Simulation summary

V segregated at the Σ5 (210)[001] symmetric tilt grain boundary in bcc Mo, solute on the Mo site 2.4 Å away from the interface plane, boundary area of 0.89 nm² per solute atom
functional: r2SCAN
remark: this method missed its lab check
segregation energy ΔE_seg from a bulk Mo substitutional site (negative if bound): 0.01 eV